Sr₂Pd₃Ge (strontium palladium germanide) (space group R3̄m, #166), (011̄2)-oriented surface, outermost layer PdGe, subsurface Sr by r2SCAN => workfunction 3.6 eV
NbP (niobium phosphide) (space group I4₁md, #109), (001)-oriented surface, outermost layer P, subsurface Nb by r2SCAN => workfunction 5.5 eV
Sc3FeSi3 (space group C2/m), (100) surface, ending in half a plane of Sc over half a plane of Si, half a plane of Si, half a plane of ScFe, half a plane of ScFe, half a plane of Si, Si, Sc, half a plane of Si, half a plane of Sc and Sc by r2SCAN => workfunction 3.5 eV
YFeCo₃B (yttrium iron cobalt boride) (space group P6/mmm, #191), (101̄1)-oriented surface, outermost layer Fe, subsurface Co by r2SCAN => workfunction 4.2 eV
Tm-Co-Ga compound TmCoGa₅ (space group P4/mmm, #123), (001)-oriented surface, outermost layer TmGa, subsurface 2 Ga by r2SCAN => workfunction 3.5 eV
Zr5CuBi3 (space group P63/mcm), (0001) surface, ending in Zr (out of Zr2Cu) over Zr3Bi3 by r2SCAN => workfunction 3.2 eV
PrFeGe3 (space group I4mm), (101) surface, ending in Ge over Ge and Fe by r2SCAN => workfunction 4.8 eV
AgGeSiP₃ (space group Cm, #8), (100)-oriented surface, outermost layer P, subsurface Si by r2SCAN => workfunction 5.1 eV
Zr-Co compound Zr₃Co (space group Cmcm, #63), (001)-oriented surface, outermost layer Zr, subsurface ZrCo by r2SCAN => workfunction 3.0 eV
Cr3Rh (space group Pm-3n), (100) surface, ending in Cr2Rh over Cr by r2SCAN => workfunction 4.4 eV
Ba-Ir-Pt-Zn compound Ba₂IrPtZn₆ (space group Fm3̄m, #225), (110)-oriented surface, outermost layer 4 Zn, subsurface Ba₂IrPtZn₂ by r2SCAN => workfunction 3.7 eV
La-Cu-Zn compound LaCuZn₂ (space group Cmcm, #63), (001)-oriented surface, outermost layer Zn, subsurface LaCu by r2SCAN => workfunction 4.0 eV